DFT results

1. 2H-MoTe2 in P63/mmc, sheet, 1 layer: r²SCAN+rVV10 formation energy -0.2 eV per atom
2. Ge₅SSe₂Te₂ in R3m, no. 160: LAK (remark: doubtful: it includes the strain energy of another functional's geometry) formation energy 0.1 eV per atom
3. ZrTi7N4 in Amm2: revPBE (remark: doubtful: it includes the strain energy of another functional's geometry) formation energy -1.3 eV per atom
4. potassium silver oxide KAgO in I4/mmm, no. 139: DFT (LDA) formation energy -0.9 eV per atom